Computed values

With r²SCAN, we obtain for Cs2Sb2Co2O7 (C2/m, No. 12) a net magnetic moment of 0.0 μB per atom.